Relaxed structures from a DFT study of interstitial Pd in GaAlSb2 (P-4m2)

They can include metastable forms and reference structures, such as a clean host or a free molecule. Learned potentials proposed many of the starting structures, and made any amorphous part.

A periodic cell (Al12Ga12PdSb24, charge +2), relaxed in r2SCAN+rVV10:
49
Lattice="-4.3383 -8.6766 -6.1288 4.3383 -8.6766 6.1288 -8.6766 4.3383 6.1288" pbc="T T T"
Pd -3.198 -8.654 -3.873
Al -6.557 -6.46 -3.053
Sb -2.187 -12.976 -1.522
Sb -6.473 -8.658 -1.548
Sb -6.541 -4.304 -1.499
Sb -2.196 -4.338 -1.513
Sb -2.174 -8.655 -1.412
Ga -4.347 -12.985 -0.012
Ga -8.635 -8.662 -0.036
Ga -4.363 -8.657 0.029
Ga -8.708 -4.32 0.013
Ga -4.363 -4.326 -0.014
Sb -0.089 -15.04 1.515
Sb -4.342 -10.841 1.54
Sb -0.002 -10.838 1.531
Sb -8.661 -6.511 1.512
Sb -4.335 -6.473 1.534
Sb 0.015 -6.481 1.524
Sb -0.072 -2.285 1.503
Sb -4.341 -2.154 1.51
Sb -8.678 -2.132 1.514
Al -6.518 -10.839 3.043
Al -10.851 -6.521 2.996
Al -6.502 -6.492 3.043
Al -2.159 -6.484 3.046
Al -10.86 -2.111 3.005
Al -6.506 -2.149 3.022
Al -2.173 -10.83 3.059
Al -2.2 -2.171 3.065
Sb -6.512 -13.009 4.595
Sb -6.462 -8.664 4.575
Sb -2.149 -8.652 4.589
Sb 2.165 -8.656 4.615
Sb -6.469 -4.313 4.577
Sb -2.174 -4.333 4.615
Sb -6.453 0.019 4.564
Ga -8.64 -8.592 6.017
Ga -8.634 -0.057 6.001
Ga -4.309 -8.651 6.102
Ga -0.001 -8.655 6.119
Ga -8.589 -4.323 6.109
Ga -4.332 -4.329 6.125
Sb -4.354 -6.499 7.646
Sb -0.017 -6.482 7.641
Sb -4.334 -2.148 7.634
Al -6.505 -6.506 9.178
Al -2.184 -6.484 9.155
Al -6.488 -2.136 9.169
Ga -4.334 -4.322 12.209

A periodic cell (Al12Ga12PdSb24, charge +2, atomic moments summing to 1.1 μB), relaxed in r2SCAN+rVV10 with forces of up to 0.12 eV/Å left:
49
Lattice="-4.3383 -8.6766 -6.1288 4.3383 -8.6766 6.1288 -8.6766 4.3383 6.1288" pbc="T T T"
Al -6.582 -6.509 -3.035
Sb -2.188 -12.991 -1.495
Sb -6.476 -8.678 -1.506
Sb -2.141 -8.679 -1.455
Sb -6.44 -4.346 -1.498
Sb -2.107 -4.337 -1.471
Ga -4.364 -12.991 0.011
Ga -0.033 -13.002 0.02
Ga -4.329 -8.662 0.032
Ga -8.593 -4.348 0.032
Ga -4.283 -4.347 0.022
Ga -0.009 -0.03 0.006
Sb -8.675 -6.535 1.524
Sb -8.651 -2.174 1.534
Sb -4.31 -2.179 1.537
Sb 0.052 -2.165 1.55
Sb 0.045 -10.854 1.553
Sb -4.31 -10.839 1.561
Sb -4.311 -6.508 1.556
Sb 0.043 -6.505 1.57
Sb 0.02 -15.196 1.692
Al -6.513 -10.849 3.033
Al -6.521 -6.464 3.03
Al -2.138 -10.859 3.09
Al -10.813 -6.475 3.1
Al -2.139 -6.499 3.084
Al -10.773 -2.172 3.135
Al -6.483 -2.175 3.063
Al -2.144 -2.151 3.063
Sb -6.383 -13.093 4.607
Sb -2.118 -8.675 4.612
Sb 2.178 -8.677 4.615
Sb -6.402 -8.608 4.622
Sb -6.512 -4.336 4.62
Sb -2.162 -4.321 4.605
Sb -6.489 -0.008 4.609
Pd -7.675 -10.849 5.306
Ga 0.024 -8.702 6.14
Ga -4.336 -4.328 6.103
Ga -4.322 -0.002 6.106
Ga -4.26 -8.684 6.151
Ga -8.648 -4.327 6.165
Ga -8.621 -0.006 6.159
Sb -4.347 -6.488 7.634
Sb -0.012 -6.502 7.63
Sb -4.329 -2.166 7.632
Al -2.195 -6.558 9.142
Al -6.473 -6.531 9.223
Al -6.457 -2.153 9.227

A periodic cell (Al12Ga12PdSb24, charge +4), relaxed in r2SCAN+rVV10:
49
Lattice="-4.3383 -8.6766 -6.1288 4.3383 -8.6766 6.1288 -8.6766 4.3383 6.1288" pbc="T T T"
Pd -3.446 -8.666 -3.688
Al -6.562 -6.494 -3.034
Sb -2.166 -12.983 -1.507
Sb -6.458 -8.693 -1.536
Sb -2.181 -4.363 -1.524
Sb -6.497 -4.318 -1.487
Sb -2.165 -8.712 -1.361
Ga -4.329 -12.98 0.005
Ga -8.62 -8.713 -0.015
Ga -8.654 -4.352 0.033
Ga -4.336 -4.381 -0.004
Ga -12.961 -4.345 -0.016
Ga -4.366 -8.702 0.062
Sb -0.09 -15.033 1.538
Sb -8.634 -6.541 1.516
Sb -4.318 -6.515 1.544
Sb -0.086 -2.308 1.468
Sb -8.625 -2.16 1.531
Sb -4.326 -2.187 1.505
Sb -4.331 -10.87 1.583
Sb 0.024 -10.828 1.6
Sb 0.025 -6.53 1.56
Al -10.826 -6.508 2.981
Al -10.804 -2.211 3.021
Al -6.472 -2.185 3.044
Al -6.508 -10.848 3.089
Al -2.169 -10.82 3.101
Al -6.485 -6.53 3.06
Al -2.16 -6.512 3.073
Al -2.201 -2.205 3.065
Sb -6.427 -8.682 4.625
Sb -2.142 -4.359 4.627
Sb -6.434 -4.35 4.58
Sb -6.418 0.001 4.581
Sb -6.468 -13.01 4.654
Sb -2.131 -8.661 4.652
Sb 2.185 -8.641 4.687
Ga -8.619 -8.526 6.036
Ga -8.608 -0.167 5.984
Ga -8.532 -4.349 6.13
Ga -4.306 -4.34 6.14
Ga 0.015 -8.661 6.172
Ga -4.297 -8.643 6.163
Sb -4.32 -6.49 7.691
Sb -0.018 -6.475 7.669
Sb -4.311 -2.182 7.663
Al -6.472 -6.481 9.23
Al -2.169 -6.482 9.209
Al -6.467 -2.146 9.198

A periodic cell (Al12Ga12PdSb24), relaxed in r2SCAN+rVV10 with forces of up to 0.13 eV/Å left:
49
Lattice="-4.3383 -8.6766 -6.1288 4.3383 -8.6766 6.1288 -8.6766 4.3383 6.1288" pbc="T T T"
Al -2.174 -10.851 -3.069
Al -6.54 -6.489 -3.034
Al -2.204 -6.487 -3.047
Sb -2.182 -13.006 -1.533
Sb -6.49 -8.676 -1.529
Sb -2.168 -8.679 -1.462
Sb -6.556 -4.33 -1.488
Sb -2.19 -4.337 -1.513
Ga -4.339 -13.011 0.006
Ga -8.658 -8.691 -0.002
Ga -4.347 -8.677 0.028
Ga -4.362 -4.34 0.004
Ga -8.739 -4.351 0.054
Sb -0.075 -15.116 1.504
Sb -4.337 -10.851 1.533
Sb -0.007 -10.849 1.521
Sb -8.661 -6.545 1.539
Sb -4.325 -6.502 1.531
Sb 0.011 -6.507 1.524
Sb -8.694 -2.161 1.547
Sb -4.342 -2.177 1.528
Sb -0.057 -2.231 1.509
Pd -11.533 -4.316 1.977
Al -6.506 -10.855 3.064
Al -2.171 -10.855 3.079
Al 2.156 -10.862 3.062
Al -6.488 -6.507 3.067
Al -2.155 -6.505 3.07
Al -6.508 -2.172 3.065
Al -2.186 -2.176 3.087
Sb -6.534 -13.022 4.596
Sb -6.486 -8.681 4.588
Sb -2.165 -8.676 4.601
Sb 2.129 -8.681 4.582
Sb -6.487 -4.34 4.599
Sb -2.173 -4.345 4.615
Sb -6.485 -0.004 4.594
Ga -4.33 -8.687 6.13
Ga -0.012 -8.682 6.147
Ga 4.281 -8.679 6.091
Ga -8.663 -8.64 6.082
Ga -4.335 -4.357 6.147
Ga -8.634 -4.336 6.136
Ga -8.662 -0.033 6.09
Sb -4.348 -6.527 7.659
Sb -0.011 -6.504 7.652
Sb -4.337 -2.181 7.651
Al -2.176 -6.511 9.192
Al -6.505 -2.158 9.193

A periodic cell (Al12Ga12PdSb24, charge -2), relaxed in r2SCAN+rVV10 with forces of up to 0.10 eV/Å left:
49
Lattice="-4.3383 -8.6766 -6.1288 4.3383 -8.6766 6.1288 -8.6766 4.3383 6.1288" pbc="T T T"
Pd -3.047 -8.652 -4
Al -6.51 -6.36 -2.981
Sb -2.181 -12.985 -1.558
Sb -6.396 -8.668 -1.6
Sb -2.219 -4.364 -1.539
Sb -2.152 -8.674 -1.403
Sb -6.765 -4.311 -1.322
Ga -8.564 -8.715 -0.068
Ga -4.438 -4.338 -0.075
Ga -4.317 -13.046 0.017
Ga -4.303 -8.686 0.08
Ga -9.679 -4.34 0.766
Sb -0.109 -15.068 1.493
Sb -4.306 -10.881 1.539
Sb 0.01 -10.882 1.516
Sb -8.585 -6.632 1.51
Sb -4.309 -6.468 1.523
Sb 0.053 -6.482 1.501
Sb -0.053 -2.315 1.488
Sb -4.325 -2.194 1.501
Sb -8.62 -2.033 1.52
Al -6.483 -10.859 3.019
Al -10.791 -6.476 3.003
Al -2.122 -6.481 3.03
Al -10.828 -2.165 3.012
Al -2.163 -2.201 3.049
Al -6.478 -2.143 3.05
Al -2.134 -10.97 3.116
Al 2.168 -10.88 3.061
Al -6.459 -6.512 3.064
Sb -6.506 -13.021 4.501
Sb -2.096 -8.68 4.514
Sb -6.44 -8.692 4.569
Sb 2.176 -8.691 4.572
Sb -6.491 -4.331 4.584
Sb -2.16 -4.348 4.623
Sb -6.443 0.023 4.573
Ga -8.642 -8.642 6.042
Ga -8.661 -0.051 6.022
Ga 0.026 -8.689 6.119
Ga -4.242 -8.636 6.066
Ga -4.335 -4.352 6.136
Ga -8.616 -4.35 6.17
Sb -4.352 -6.513 7.622
Sb -4.315 -2.177 7.613
Sb 0.031 -6.538 7.656
Al -2.162 -6.505 9.129
Al -6.471 -2.154 9.195
Ga -4.312 -4.352 12.209

A periodic cell (Al12Ga12PdSb24, charge +1, atomic moments summing to 0.6 μB), relaxed in r2SCAN+rVV10 with forces of up to 0.13 eV/Å left:
49
Lattice="-4.3383 -8.6766 -6.1288 4.3383 -8.6766 6.1288 -8.6766 4.3383 6.1288" pbc="T T T"
Al -2.195 -6.467 -3.058
Al -6.548 -6.487 -3.032
Sb -2.179 -13.008 -1.511
Sb -6.492 -8.677 -1.527
Sb -2.18 -8.679 -1.451
Sb -6.56 -4.328 -1.479
Sb -2.19 -4.33 -1.491
Ga -4.345 -13.008 0.003
Ga -4.359 -8.68 0.026
Ga -8.742 -4.352 0.049
Ga -4.369 -4.343 0.002
Sb -0.076 -15.106 1.529
Sb -4.339 -10.854 1.541
Sb -0.008 -10.851 1.534
Sb -8.659 -6.547 1.539
Sb -4.328 -6.501 1.537
Sb 0.011 -6.506 1.527
Sb -8.692 -2.159 1.544
Sb -4.344 -2.174 1.527
Sb -0.057 -2.243 1.528
Pd -11.551 -4.317 1.997
Al -10.845 -6.529 3.047
Al -6.511 -10.855 3.059
Al -2.174 -10.856 3.077
Al 2.163 -10.863 3.055
Al -6.49 -6.511 3.064
Al -2.156 -6.504 3.064
Al -6.508 -2.173 3.055
Al -2.195 -2.178 3.083
Sb -6.531 -13.026 4.597
Sb -6.483 -8.684 4.594
Sb -2.164 -8.676 4.602
Sb 2.132 -8.678 4.595
Sb -6.485 -4.339 4.601
Sb -2.174 -4.348 4.62
Sb -6.477 -0.003 4.59
Ga -4.326 -8.684 6.122
Ga -0.013 -8.678 6.139
Ga 4.294 -8.676 6.079
Ga -8.653 -8.638 6.073
Ga -4.334 -4.357 6.14
Ga -8.63 -4.34 6.122
Ga -8.647 -0.036 6.073
Ga -4.316 -0.017 6.119
Sb -4.348 -6.526 7.658
Sb -0.011 -6.504 7.653
Sb -4.336 -2.181 7.651
Al -2.177 -6.511 9.178
Al -6.5 -2.152 9.183

A periodic cell (Al12Ga12PdSb24, charge +3, atomic moments summing to 0.5 μB), relaxed in r2SCAN+rVV10:
49
Lattice="-4.3383 -8.6766 -6.1288 4.3383 -8.6766 6.1288 -8.6766 4.3383 6.1288" pbc="T T T"
Pd -3.238 -8.654 -3.852
Al -6.572 -6.468 -3.051
Sb -2.185 -12.983 -1.524
Sb -6.487 -8.663 -1.547
Sb -6.531 -4.301 -1.502
Sb -2.198 -4.324 -1.513
Sb -2.18 -8.666 -1.407
Ga -4.352 -12.973 -0.02
Ga -8.645 -8.679 -0.034
Ga -4.377 -8.667 0.024
Ga -8.699 -4.323 0.013
Ga -4.367 -4.338 -0.015
Sb -0.096 -15.035 1.522
Sb -4.337 -10.844 1.539
Sb 0.005 -10.826 1.544
Sb -8.654 -6.515 1.503
Sb -4.331 -6.485 1.524
Sb 0.013 -6.5 1.523
Sb -0.094 -2.274 1.486
Sb -4.348 -2.155 1.502
Sb -8.664 -2.133 1.515
Al -6.517 -10.832 3.04
Al -10.839 -6.516 2.985
Al -6.499 -6.503 3.037
Al -2.164 -6.489 3.043
Al -6.504 -2.152 3.028
Al -10.84 -2.128 3.015
Al -2.174 -10.82 3.062
Al -2.219 -2.172 3.061
Sb -6.498 -12.998 4.602
Sb -6.454 -8.669 4.582
Sb -2.146 -8.65 4.601
Sb 2.162 -8.644 4.636
Sb -6.464 -4.322 4.564
Sb -2.171 -4.338 4.605
Sb -6.451 0.027 4.563
Ga -8.636 -8.562 6.017
Ga -8.628 -0.087 5.997
Ga -8.657 -12.992 6.073
Ga -4.311 -8.642 6.11
Ga -0.004 -8.648 6.131
Ga -8.576 -4.33 6.1
Ga -4.333 -4.329 6.117
Sb -4.346 -6.492 7.647
Sb -0.023 -6.469 7.639
Sb -4.331 -2.16 7.632
Al -6.497 -6.484 9.185
Al -2.185 -6.472 9.161
Al -6.486 -2.138 9.165

A periodic cell (Al12Ga12PdSb24, charge +2), relaxed in r2SCAN+rVV10 with forces of up to 0.13 eV/Å left:
49
Lattice="-4.3383 -8.6766 -6.1288 4.3383 -8.6766 6.1288 -8.6766 4.3383 6.1288" pbc="T T T"
Al -6.539 -6.481 -3.091
Sb -6.513 -8.684 -1.594
Sb -2.168 -12.994 -1.495
Sb -2.182 -4.358 -1.482
Sb -6.537 -4.342 -1.478
Sb -2.158 -8.675 -1.413
Ga -0.005 -13.001 0.004
Ga -4.415 -8.671 -0.012
Ga -8.726 -4.33 -0.04
Ga -4.353 -4.336 0.009
Sb -0.03 -15.173 1.519
Sb -4.334 -10.854 1.506
Sb -8.611 -6.667 1.527
Sb -4.316 -6.505 1.529
Sb 0.033 -6.492 1.543
Sb -4.33 -2.16 1.518
Sb 0.001 -2.176 1.497
Sb -8.638 -2.016 1.542
Sb -0.003 -10.865 1.557
Pd -9.748 -4.35 2.284
Al -6.509 -10.84 3.01
Al -10.843 -6.543 3.009
Al -2.143 -6.505 3.046
Al -2.157 -2.198 3.023
Al -10.87 -2.134 3.028
Al -2.184 -10.857 3.06
Al -6.47 -6.525 3.067
Al -6.478 -2.167 3.06
Sb -6.529 -13.015 4.567
Sb -6.549 -8.701 4.584
Sb -2.136 -8.677 4.578
Sb 2.188 -8.679 4.598
Sb -6.529 -4.343 4.599
Sb -2.183 -4.342 4.599
Sb -6.553 0.019 4.566
Ga -4.348 -8.626 5.99
Ga -4.364 -0.059 5.984
Ga -8.667 -13.006 6.113
Ga 0.02 -8.68 6.102
Ga -4.356 -4.345 6.094
Ga -0.015 -4.333 6.1
Ga -8.676 -0.015 6.12
Ga -8.641 -4.338 6.172
Sb -4.36 -6.524 7.631
Sb -0.011 -6.505 7.623
Sb -4.344 -2.162 7.626
Al -2.18 -6.506 9.132
Al -6.503 -6.534 9.191
Al -6.481 -2.146 9.191

A periodic cell (Al12Ga12PdSb24, charge +2), relaxed in r2SCAN+rVV10 with forces of up to 0.16 eV/Å left:
49
Lattice="-4.3383 -8.6766 -6.1288 4.3383 -8.6766 6.1288 -8.6766 4.3383 6.1288" pbc="T T T"
Al -2.239 -10.818 -3.063
Al -6.538 -6.483 -3.106
Al -2.175 -6.501 -3.064
Sb -2.15 -13.002 -1.531
Sb -6.421 -8.765 -1.524
Sb -2.131 -8.657 -1.51
Sb -2.131 -4.318 -1.541
Sb -6.419 -4.211 -1.538
Pd -7.667 -6.483 -0.819
Ga -8.681 -4.26 -0.068
Ga -4.279 -8.665 0.009
Ga -4.272 -4.314 -0.015
Sb -4.355 -10.851 1.498
Sb 0.031 -10.829 1.507
Sb -4.342 -6.484 1.513
Sb 0.003 -6.494 1.514
Sb -0.002 -2.156 1.472
Sb -4.358 -2.13 1.479
Sb -0.013 -15.172 1.551
Sb -8.672 -2.172 1.551
Sb -8.675 -6.5 1.657
Al -2.175 -10.777 2.957
Al -2.171 -6.485 3.028
Al -6.489 -2.173 3.047
Al -2.188 -2.183 2.953
Al -6.495 -10.808 3.054
Al -6.46 -6.497 3.104
Sb -6.528 -12.984 4.584
Sb -6.489 -8.68 4.635
Sb -2.175 -8.661 4.585
Sb 2.184 -8.655 4.579
Sb -6.468 -4.311 4.62
Sb -2.159 -4.307 4.582
Sb -6.508 0.005 4.577
Ga -8.682 -12.978 6.106
Ga -8.67 -8.663 6.124
Ga -4.314 -8.672 6.124
Ga 0.009 -8.655 6.064
Ga -8.635 -4.323 6.114
Ga -4.302 -4.317 6.114
Ga 0.012 -4.32 6.078
Ga -8.655 -0.004 6.1
Ga -4.345 -0.041 6.08
Sb 0 -6.494 7.606
Sb -4.307 -6.492 7.651
Sb -4.329 -2.151 7.672
Al -6.48 -6.489 9.168
Al -2.137 -6.485 9.175
Al -6.514 -2.142 9.172

A periodic cell (Al12Ga12PdSb24, charge +2, atomic moments summing to 1.1 μB), relaxed in r2SCAN+rVV10 with forces of up to 0.12 eV/Å left:
49
Lattice="-4.3383 -8.6766 -6.1288 4.3383 -8.6766 6.1288 -8.6766 4.3383 6.1288" pbc="T T T"
Al -6.544 -6.484 -3.089
Al -2.194 -6.509 -3.085
Sb -6.542 -8.673 -1.579
Sb -2.145 -12.996 -1.529
Sb -2.153 -4.358 -1.519
Sb -6.508 -4.336 -1.508
Sb -2.175 -8.677 -1.396
Ga -8.71 -4.342 -0.061
Ga -0.004 -17.342 -0.003
Ga -0.006 -12.997 0.007
Ga -4.449 -8.685 0.005
Ga -0.004 -4.359 0.006
Ga -4.333 -4.344 -0.007
Sb -0.022 -15.172 1.52
Sb -4.332 -10.865 1.5
Sb -8.584 -6.622 1.483
Sb -4.303 -6.51 1.511
Sb 0.034 -6.506 1.541
Sb -4.319 -2.169 1.504
Sb -0.002 -2.167 1.503
Sb -8.599 -2.061 1.488
Sb 0.003 -10.859 1.554
Pd -9.766 -4.346 2.272
Al -6.509 -10.849 3.021
Al -10.859 -6.51 3.039
Al -2.164 -2.192 3.039
Al 2.171 -10.85 3.074
Al -2.186 -10.84 3.063
Al -6.463 -6.514 3.061
Al -2.143 -6.513 3.054
Al -6.471 -2.177 3.061
Sb -6.535 -13.013 4.571
Sb -6.546 -8.695 4.576
Sb -2.154 -8.678 4.599
Sb 2.173 -8.673 4.608
Sb -6.521 -4.346 4.594
Sb -2.177 -4.344 4.587
Sb -6.557 0.018 4.563
Ga -4.374 -8.594 6.027
Ga -4.396 -0.085 6.027
Ga 0.007 -8.674 6.12
Ga -4.347 -4.347 6.097
Ga -0.005 -4.332 6.083
Ga -8.643 -4.344 6.171
Sb -4.362 -6.501 7.641
Sb -0.012 -6.493 7.617
Sb -4.343 -2.186 7.631
Al -2.182 -6.496 9.144
Al -6.483 -2.162 9.196

A periodic cell (Al12Ga12PdSb24, charge +1, atomic moments summing to 0.6 μB), relaxed in r2SCAN+rVV10:
49
Lattice="-4.3383 -8.6766 -6.1288 4.3383 -8.6766 6.1288 -8.6766 4.3383 6.1288" pbc="T T T"
Pd -5.474 -8.692 -3.848
Al -6.505 -6.492 -3.086
Sb -2.204 -4.319 -1.555
Sb -2.196 -13.018 -1.545
Sb -2.192 -8.655 -1.534
Sb -6.51 -4.356 -1.506
Sb -6.511 -8.663 -1.389
Ga -4.331 -12.999 0.012
Ga -8.674 -4.34 0.01
Ga -4.343 -4.349 -0.004
Ga -4.305 -8.671 0.054
Sb 0.061 -15.065 1.512
Sb -0.01 -10.85 1.506
Sb -8.655 -6.503 1.535
Sb 0.002 -6.513 1.51
Sb 0.076 -2.302 1.507
Sb -8.655 -2.16 1.513
Sb -4.319 -2.185 1.516
Sb -4.321 -10.857 1.558
Sb -4.304 -6.487 1.55
Al -6.486 -2.188 3.037
Al -2.144 -2.205 3.042
Al -2.151 -10.858 3.077
Al -6.508 -10.842 3.066
Al -10.816 -6.498 3.075
Al -6.482 -6.498 3.06
Al -2.139 -6.484 3.078
Al -10.809 -2.148 3.052
Sb -6.524 -0.002 4.549
Sb -6.513 -13.008 4.63
Sb -6.488 -8.669 4.59
Sb -2.145 -8.673 4.607
Sb 2.157 -8.672 4.584
Sb -6.51 -4.333 4.605
Sb -2.157 -4.32 4.634
Ga -8.695 -8.628 6.035
Ga -8.705 -0.073 6.025
Ga -4.322 -8.672 6.111
Ga 0.014 -8.675 6.141
Ga -8.69 -4.342 6.102
Ga -4.341 -4.338 6.121
Ga -4.429 0.003 6.139
Sb -4.339 -6.508 7.639
Sb -4.332 -2.173 7.647
Sb -0.008 -6.49 7.654
Al -6.512 -6.497 9.158
Al -2.18 -6.48 9.179
Al -6.504 -2.165 9.168
Ga -4.355 -4.344 12.228

A periodic cell (Al12Ga12PdSb24, charge +1, atomic moments summing to 0.6 μB), relaxed in r2SCAN+rVV10 with forces of up to 0.11 eV/Å left:
49
Lattice="-4.3383 -8.6766 -6.1288 4.3383 -8.6766 6.1288 -8.6766 4.3383 6.1288" pbc="T T T"
Al -2.202 -10.828 -3.079
Al -2.214 -6.47 -3.118
Al -6.515 -6.482 -3.028
Sb -2.126 -13.094 -1.516
Sb -6.565 -8.657 -1.5
Sb -2.139 -8.576 -1.503
Sb -6.515 -4.338 -1.468
Sb -2.216 -4.337 -1.525
Pd -3.485 -10.833 -0.907
Ga 0.008 -13.015 0.028
Ga 0.011 -8.67 0.016
Ga -4.402 -8.644 0.032
Ga -8.705 -4.33 0.023
Ga -4.345 -4.349 0.038
Ga -0.041 -4.335 -0.028
Sb -0.047 -15.199 1.519
Sb -0.029 -10.84 1.532
Sb -0.045 -6.487 1.512
Sb -8.687 -2.164 1.538
Sb -0.024 -2.174 1.508
Sb -8.705 -6.501 1.554
Sb -4.354 -6.515 1.582
Sb -4.333 -2.17 1.558
Sb -4.369 -10.856 1.685
Al 2.118 -6.536 3.012
Al -6.6 -10.841 3.103
Al -2.147 -10.842 3.129
Al 2.141 -10.84 3.062
Al -6.539 -6.511 3.096
Al -2.174 -6.516 3.091
Al -6.516 -2.167 3.071
Al -2.157 -2.16 3.097
Sb -6.533 -13.015 4.626
Sb -6.512 -8.673 4.636
Sb -2.167 -8.666 4.645
Sb 2.14 -8.67 4.607
Sb -6.517 -4.331 4.616
Sb -2.196 -4.343 4.626
Sb -6.541 0.004 4.606
Ga -4.342 -8.674 6.146
Ga 4.306 -8.682 6.117
Ga -4.363 -4.347 6.137
Ga -4.394 0.015 6.14
Ga -0.001 -8.677 6.155
Ga -0.033 -4.386 6.155
Sb -4.376 -2.17 7.642
Sb -4.361 -6.505 7.667
Sb -0.008 -6.517 7.704
Al -2.201 -6.496 9.208

A periodic cell (Al12Ga12PdSb24), relaxed in r2SCAN+rVV10:
49
Lattice="-4.3383 -8.6766 -6.1288 4.3383 -8.6766 6.1288 -8.6766 4.3383 6.1288" pbc="T T T"
Al -6.491 -6.516 -3.088
Sb -2.152 -13.016 -1.572
Sb -6.487 -8.672 -1.544
Sb -2.16 -8.662 -1.542
Sb -6.412 -4.378 -1.532
Sb -2.155 -4.324 -1.535
Ga -0.034 -17.319 0.019
Ga -4.324 -8.581 -0.012
Ga -8.687 -4.363 0.003
Ga -4.285 -4.254 0.038
Sb -4.325 -10.812 1.421
Sb 0.014 -15.152 1.508
Sb 0.01 -10.831 1.491
Sb -8.681 -6.53 1.49
Sb 0.013 -6.495 1.499
Sb -4.327 -6.444 1.527
Sb -8.68 -2.178 1.507
Sb 0.001 -2.158 1.504
Sb -4.324 -2.093 1.535
Al -6.535 -10.865 3.018
Al -2.136 -10.841 3.042
Al -10.847 -6.493 3.046
Al -6.515 -6.503 3.041
Al -6.51 -2.172 3.049
Al -2.148 -6.502 3.051
Al -10.84 -2.156 3.061
Al -2.151 -2.165 3.066
Pd -4.339 -11.605 4.037
Sb -6.533 -8.688 4.548
Sb -6.597 -13.081 4.566
Sb -2.144 -8.665 4.582
Sb 2.167 -8.674 4.577
Sb -6.505 -4.341 4.575
Sb -2.166 -4.341 4.577
Sb -6.504 -0.007 4.574
Ga -8.675 -8.655 6.1
Ga -4.348 -8.718 6.064
Ga 0.009 -8.617 6.12
Ga -4.335 -4.371 6.098
Ga -8.666 -4.32 6.107
Ga 0.018 -4.318 6.075
Ga -8.661 0.014 6.111
Ga -4.333 -0.012 6.082
Sb -4.348 -6.549 7.601
Sb 0.014 -6.452 7.636
Sb -4.339 -2.188 7.592
Al -2.181 -6.54 9.138
Al -6.499 -6.507 9.171
Al -6.49 -2.175 9.16

A periodic cell (Al12Ga12PdSb24), relaxed in r2SCAN+rVV10 with forces of up to 0.19 eV/Å left:
49
Lattice="-4.3383 -8.6766 -6.1288 4.3383 -8.6766 6.1288 -8.6766 4.3383 6.1288" pbc="T T T"
Al -6.465 -6.491 -3.086
Sb -2.15 -12.986 -1.571
Sb -2.139 -8.653 -1.565
Sb -2.034 -4.371 -1.601
Sb -6.484 -4.325 -1.553
Sb -6.437 -8.641 -1.531
Ga -4.289 -12.985 -0.007
Ga -4.276 -8.664 -0.002
Ga -8.617 -8.641 -0.025
Ga -4.313 -4.354 -0.023
Ga -8.65 -4.313 -0.032
Sb 0.015 -15.145 1.469
Sb -4.267 -10.827 1.527
Sb 0.055 -10.822 1.476
Sb -8.639 -6.474 1.492
Sb -4.276 -6.486 1.506
Sb 0.021 -6.497 1.481
Sb -8.669 -2.136 1.474
Sb 0.028 -2.135 1.485
Sb -4.317 -2.16 1.606
Al -6.462 -10.814 3.034
Al -10.817 -6.478 3.029
Al -6.467 -6.458 3.029
Al -10.847 -2.176 2.996
Al -2.077 -10.814 3.074
Al -2.118 -6.459 3.06
Al -6.537 -2.132 3.054
Al -2.106 -2.131 3.069
Sb -6.47 -12.981 4.569
Sb -6.488 -8.637 4.553
Sb -2.167 -8.63 4.585
Sb 2.241 -8.57 4.586
Sb -6.475 -4.301 4.577
Sb -2.111 -4.298 4.595
Sb -6.453 0.033 4.588
Pd 0.819 -10.868 5.073
Ga -8.625 -12.982 6.103
Ga -0.011 -8.659 6.131
Ga -8.657 -8.641 6.072
Ga -4.339 -8.63 6.098
Ga -8.649 -4.325 6.085
Ga -4.296 -4.291 6.097
Ga -8.609 0.024 6.12
Sb -4.275 -6.46 7.611
Sb 0.05 -6.489 7.628
Sb -4.3 -2.131 7.627
Al -6.435 -6.46 9.135
Al -6.497 -2.117 9.129
Al -2.119 -6.481 9.174

A periodic cell (Al12Ga12PdSb24, charge -1, atomic moments summing to 0.4 μB), relaxed in r2SCAN+rVV10:
49
Lattice="-4.3383 -8.6766 -6.1288 4.3383 -8.6766 6.1288 -8.6766 4.3383 6.1288" pbc="T T T"
Al -2.175 -10.844 -3.058
Al -6.509 -6.519 -3.047
Sb -2.164 -13.027 -1.553
Sb -2.161 -4.329 -1.586
Sb -2.21 -8.671 -1.542
Sb -6.476 -4.347 -1.525
Sb -6.515 -8.669 -1.402
Ga -4.321 -13.001 -0.001
Ga -0.041 -8.676 -0.017
Ga -8.645 -4.335 -0.002
Ga -4.292 -4.342 -0.017
Ga -8.713 -8.674 0.073
Ga -4.317 -8.667 0.066
Sb 0.037 -15.089 1.493
Sb -4.315 -10.855 1.544
Sb -0.031 -10.832 1.495
Sb -8.677 -6.477 1.546
Sb -4.303 -6.476 1.54
Sb -0.016 -6.526 1.501
Sb -8.665 -2.171 1.513
Sb -4.325 -2.218 1.542
Sb 0.049 -2.25 1.484
Pd -1.455 0.002 2.026
Al -6.508 -10.839 3.05
Al -10.839 -2.172 3.041
Al -2.158 -10.833 3.098
Al -6.483 -6.488 3.051
Al -2.147 -6.517 3.093
Al 2.142 -6.537 3.059
Al -6.501 -2.186 3.058
Al -2.155 -2.148 3.091
Sb -6.476 -13.006 4.592
Sb -6.45 -8.664 4.567
Sb -2.083 -8.673 4.641
Sb 2.183 -8.687 4.603
Sb -6.524 -4.339 4.611
Sb -2.154 -4.327 4.598
Sb -6.484 -0.011 4.579
Ga -8.636 -13.005 6.103
Ga -4.282 -8.672 6.124
Ga -8.641 -8.626 6.064
Ga -4.333 -4.342 6.114
Ga -8.675 -0.051 6.068
Ga 0.091 -8.68 6.233
Sb -4.349 -6.499 7.641
Sb -0.01 -6.467 7.672
Sb -4.364 -2.201 7.665
Al -6.53 -6.484 9.154
Al -2.186 -6.504 9.192
